Calculated properties

| compound | theory | remark | result |
|---|---|---|---|
| gas-phase reaction WOF4(NH3) → WOF4 + NH3 | ωB97M-V//PBE0-D3(BJ) | this method missed its lab check | ΔG_rxn at 500 K and 1 bar 37 kJ/mol; ΔG_rxn at 700 K and 1 bar 10 kJ/mol |
| gas-phase reaction TiCpI3 → TiCpI2 + I | ωB97M-V//PBE0-D3(BJ) | unsure, as CCSD(T) disagrees | ΔG_rxn at 500 K and 1 bar 101 kJ/mol; ΔG_rxn at 700 K and 1 bar 72 kJ/mol |
| gas-phase reaction Ti(tBu)(OMe)3 → Ti(OMe)3 + tBu | ωB97M-V//PBE0-D3(BJ) | unsure, as CCSD(T) disagrees | ΔG_rxn at 500 K and 1 bar 87 kJ/mol; ΔG_rxn at 700 K and 1 bar 44 kJ/mol |
| gas-phase reaction Sc(OEt)3 → Sc(OH)(OEt)2 + C2H4 | ωB97M-V//PBE0-D3(BJ) | not checked against measurements | ΔG_rxn at 500 K and 1 bar -21 kJ/mol |